Calculated properties

When the reaction O-Hf(C5H5)(NMe2)2* + O → O-Hf(C5H5)(NMe2)(NMeCH2)* + OH (hydrogen abstraction by a radical; following O-H* + HfCp(NMe2)3 → O-Hf(C5H5)(NMe2)2* + HNMe2; the grafted Hf is bonded to one O of the surface) on alpha-cristobalite SiO₂ (101) surface, single silanol coverage 4.9 /nm² (slab model with a 1.63 nm² lateral cell) is calculated with HSE06-D3(BJ)//r²SCAN+rVV10 (remark: not checked against measurements), the E(separated products) − E(separated reactants) is -0.51 eV and the E(separated products, best site found) − E(separated reactants) is -0.57 eV.

We ran DFT-LDA on w-AlN with 4.17% As on the anion sublattice (Al₄₈N₄₆As₂ cell at its equilibrium lattice parameters) and found that its piezoelectrically stiffened longitudinal sound velocity along the c axis is 10.68 km s⁻¹.

We ran scalar-relativistic r²SCAN on an isolated neutral Tc–Te atom pair (lowest state found, E(AB) − E(A) − E(B)) (remark: not checked against measurements) and found that its V(r = 0.35 Å) is 8621.7 eV, its V(r = 0.4 Å) is 5932.0 eV, its V(r = 0.45 Å) is 4272.0 eV, its V(r = 0.5 Å) is 3178.1 eV, its V(r = 0.6 Å) is 1822.6 eV and its V(r = 0.7 Å) is 1050.4 eV.

When the removal of one fluorine atom from an isolated CHFI molecule to leave CHI is calculated with CCSD(T)//ωB97X-D3(BJ) (remark: not checked against measurements; a ground state's spin is unsure; spin-contaminated), the bond cleavage energy at 0 K is 4.75 eV.

We ran r²SCAN+rVV10 on a full inhibitor layer of aniline (bound by aniline → C6H6N* + ½ H2) on Ru(0001), with a quarter layer of O in hcp hollows (2×2) (1.76 nm² cell, 4.0 molecules per nm²) and found that its widest opening diameter with the most weakly bound molecule removed is 4.4 angstrom.

When CH on P's site in free-standing monolayer phosphorene is calculated with hybrid DFT (HSE06), the thermodynamically stable charge state with the Fermi level at mid-gap is 0.00 e and the only stable defect charge is 0.00 e.

When gaseous W(CO)2(NO) (name: dicarbonyl(nitrosyl)tungsten) is calculated with binary-encounter-Bethe (BEB) theory on Hartree-Fock orbitals with an ωB97M-V threshold (remark: not checked against measurements; Hartree-Fock's electronic state may differ from DFT's), the total electron impact ionisation cross-section at 8 eV is 0.100 Å², the total electron impact ionisation cross-section at 10 eV is 0.556 Å², the total electron impact ionisation cross-section at 12 eV is 1.39 Å², the total electron impact ionisation cross-section at 15 eV is 2.58 Å², the total electron impact ionisation cross-section at 20 eV is 4.71 Å² and the total electron impact ionisation cross-section at 30 eV is 8.60 Å².

When an ordered monolayer of the phosphonic acid C8H19O3P (R-PO(OH)2 → RPO3* + H2, R = octyl) on pristine W(110) (grafting density 4.04 molecules/nm², 2 per simulation cell) is calculated with optB88-vdW on rev-vdW-DF2 geometries (remark: this kind of calculation missed its lab check; such changes were mostly too negative; noisy by about 0.05 eV), the work-function modification Δϕ due to the coating is -1.61 eV.

When the (301) copper dialuminide surface (space group I4/mcm) (outer planes as cut: Al/Al/Cu/Al at depths of 0.0/0.1/0.5/0.9 Å, axes: 6.0 × 6.0 × 4.9 Å) is calculated with optB88-vdW//rev-vdW-DF2 (remark: not checked against measurements), the work function Φ is 4.27 eV.

When the aqueous cleavage of the Ge-H bond of GeH(GeH3)2-H (a cluster model of germanium) by F⁻ with NH4⁺ (3 further explicit waters, etchant at 1 mol/L, its parts already together, direct path with no adduct) is calculated with PBE0-D3(BJ)/SMD//B3LYP-D4 (remark: this method missed its lab check), the Gibbs free energy of the reactant complex relative to the separated reactants at 25 °C is 24.1 kJ/mol, the Gibbs energy of the activated complex minus that of the isolated reactants at 25 °C (Ge–F formation and Ge–H rupture with transfer of hydrogen) is 141.6 kJ/mol and the Gibbs free energy change from the separated reactants to the product complex at 25 °C is 56.3 kJ/mol.

When β-Si₃N₄(0001) with 6.0 NH₂ and 6.0 NH per nm², after replacing 2.0 NH₂ per nm² by F (periodic surface cell, 1.50 nm² in area) is calculated with r²SCAN+rVV10, the vacuum level shift relative to the unmodified surface, referenced to the electrostatic potential deep in the slab is 0.55 eV.

We ran r²SCAN+rVV10 on Hf₀.₅Zr₀.₅O₂ (polar orthorhombic Pca2₁) doped with Ga on 6.25% of the cation sublattice and charge-balanced by vacancies on 1.56% of O sites (film constrained in plane to the (111) net of the polar phase, biaxially strained by -1%, own lowest-energy orientation, alloy modeled by one Hf₁₅Zr₁₅Ga₂O₆₃ SQS) and found that its effective coordination number of gallium is 4.9, its mean bond distance of Ga to its bonded neighbours is 1.953 angstrom, its effective coordination number of hafnium is 6.7, its mean bond distance of Hf to its bonded neighbours is 2.122 angstrom, its effective coordination number of zirconium is 6.5 and its mean bond distance of Zr to its bonded neighbours is 2.130 angstrom.

When rutile TiO2 with 2 Al for Ti and 1 O vacancy in 8 formula units (lowest arrangement found, stress-free, space group Cm, the ideal rutile cell's axes a ≤ b, single domain at 0 K and fixed strain) is calculated with DFT (PBEsol) (remark: the same calculation in r2SCAN+rVV10 missed its lab check; a lower form of the rutile cell exists; undoped rutile TiO2 comes out much too soft), the Tr(ε_static)/3 is 45.3, the static relative permittivity along the a axis is 29.1, the static dielectric tensor component εbb is 29.1 and the zero-frequency relative permittivity for E ∥ c is 77.6.

We ran r²SCAN + Landauer transport on the Σ9 (114)[1-10] symmetric tilt grain boundary in L12 Al3Sc (remark: this method missed its lab check on pure metals' clean boundaries; may not be converged) and found that its specific resistance is 1.67 fΩ m², its electron reflection coefficient R (mean) is 49.1 % and its specific Landauer conductance (per unit area) is 0.2938 ×10¹⁵ S/m².

We ran r²SCAN ΔSCF on an In atom (with a share of the trapped electrons; neighbours O at 2.09, 2.15, 2.38 and 2.54 Å; nearest metal Zn at 2.61 Å; 3.06 Å from the defect) at interstitial H (charge -1; as a hydroxyl; nearest metals In at 2.7 Å, In at 2.7 Å, In at 2.9 Å, In at 3.1 Å and Zn at 3.1 Å) in amorphous In-Zn-O with In:Zn = 1:1 (remark: not checked against measurements; a learned potential made the glass; it may ionize in a larger cell; metals trap two of the electrons, and in HSE06 such forms are almost never as stable as charge +1; includes a lasting rearrangement of the glass; without the cell's charged background, about 0.2 eV higher per unit of positive charge) and found that its In 3d core-level shift (CLS) from the mean In binding energy in the pristine film is -0.39 eV.

When the (110) AlPd surface (space group P2₁3) (outer planes as cut: Pd/Pd/AlPd/Al at depths of 0.0/0.3/1.0/1.7 Å) is calculated with optB88-vdW//rev-vdW-DF2 (remark: not checked against measurements), the E_surf (at mid-range chemical potentials) is 1.95 J/m².